Simulation summary

compound	space group	system	theory	remark	result
gaseous SbCl2(OMe)	-	name: dichloro(methoxo)antimony	CCSD(T)//ωB97X-D3(BJ)	not checked against measurements	vertical ionization energy 10.54 eV; adiabatic ionization energy 10.03 eV; adiabatic electron affinity 1.40 eV; anion vertical detachment energy 3.18 eV
the aqueous reaction H3PO4 + Ta(O)(OH)2(NHTa(O)(OH)2) → Ta(O)(OH)2(OP(O)(OH)2) + Ta(O)(OH)2(NH2)	-	undissociated molecules at 1 mol/L in pure water, no explicit solvent	LC-ωPBE-D3(BJ)/SMD//B3LYP-D4	checked against only a few measurements	Gibbs energy of reaction at 25 °C -52.7 kJ/mol
In-Ga-Zn oxide (amorphous, 1:3:2 metal atomic ratio)	-	O atom (bonded to 1 Ga and 2 Zn; 3.28 Å from the defect) at interstitial H (charge +1; as a hydroxyl; nearest metals Zn at 2.4 Å, In at 2.4 Å, Zn at 2.5 Å, Zn at 2.7 Å and Zn at 2.7 Å)	r2SCAN	such values missed their lab check; a learned potential made the glass	quadrupole coupling C_Q of ¹⁷O 4.19 MHz; field-gradient asymmetry η 0.59
dissociation of adsorbed SiF2 into adsorbed SiF and F on Si-precovered Mo(110) (14.3 Si atoms per nm²)	-	1.12 nm² cell	rev-vdW-DF2	not checked against measurements	reaction energy (each species adsorbed separately) 0.09 eV
In-Ga-Zn oxide (amorphous, 1:1:4 metal atomic ratio)	-	Zn atom (bonded to 4 O; 3.03 Å from the defect) (the higher in coupling of 2 such) at interstitial H (charge -1; as H on metal; nearest metals Ga at 1.6 Å, Zn at 2.6 Å, Zn at 2.9 Å, Zn at 3.0 Å and Zn at 3.0 Å)	r2SCAN	such values missed their lab check; a learned potential made the glass; usually not the lowest form at this charge	quadrupole coupling C_Q of ⁶⁷Zn 13.4 MHz; field-gradient asymmetry η 0.71
gaseous NiO	-	name: nickel monoxide	B2GP-PLYP-D3(BJ)//ωB97X-D3(BJ)	not checked against measurements; spin-contaminated; a ground state's spin is unsure	adiabatic electron affinity 1.97 eV
wurtzite AlN	P6_3mc	O–H complex (O_N–H_i), in its lowest form at each charge	r2SCAN	not checked against measurements	lowest principal value of the elastic dipole (positive if it expands the crystal) (charge 0) 1.6 eV; middle principal value of the elastic dipole (positive if it expands the crystal) (charge 0) 1.6 eV; highest principal value of the elastic dipole (positive if it expands the crystal) (charge 0) 5.6 eV
atomic I adsorbate/tetragonal WSi2(112) (Si-terminated)	-	-	RPBE//rev-vdW-DF2	the same calculation in rev-vdW-DF2 missed its lab check on binding energies	harmonic free energy of adsorption at 10 Pa (200 °C) -1.36 eV; harmonic free energy of adsorption at 10 Pa (300 °C) -1.16 eV; harmonic free energy of adsorption at 10 Pa (400 °C) -0.95 eV
4H-SiC	P6_3mc	Al replacing Si, 4H polytype, charge 0, spin 1/2, on the hexagonal site of Si, about C1 symmetry, nucleus: Si with 4 C at 1.86 to 1.90 Å, 4.83 Å from the atom with the most spin	PBEsol on HSE06 geometries	the cell is far too small for this state; sensitive to the k-mesh; the isotropic part lacks core polarization	isotropic ²⁹Si hyperfine coupling a 4.78 MHz; axial ²⁹Si hyperfine coupling b (A∥ = a + 2b) -1.16 MHz
In-Ga-Zn oxide (amorphous, 4:2:3 metal atomic ratio)	-	O atom (bonded to 2 In, 1 Ga and 1 Zn; 3.25 Å from the defect) at an O vacancy holding one H (charge -1; as H on metal; the missing O was bonded to 1 In, 1 Ga and 2 Zn; nearest metals Zn at 1.6 Å, In at 2.0 Å, In at 2.2 Å, Zn at 2.3 Å and Ga at 3.0 Å)	LAK on r2SCAN geometries	such values missed their lab check; a learned potential made the glass; it may ionize in a larger cell; metals trap two of the electrons, and in HSE06 such forms are almost never as stable as charge +1	quadrupole coupling C_Q of ¹⁷O -2.65 MHz
step in which adsorbed CH3C(CH)CH2 and adsorbed O react to give adsorbed CH3C(CH)CH and adsorbed OH on W(110)	-	-	optB88-vdW//rev-vdW-DF2	the same calculation in rev-vdW-DF2 missed its lab check	activation barrier from the separately adsorbed reactants 1.31 eV
polar orthorhombic ZrO2 doped with 6.25% Al (cation-site basis) with both compensating (1.56%) and uncompensated (1.56%) vacancies on the O sites	-	stress-free, one quasi-random Zr30Al2O62 cell, single domain, axis 1 the long one and 3 along the polarization as counted from fluorite	r2SCAN	not checked against measurements	piezoelectric constant d33,f of a clamped film (along c) -3.80 pm/V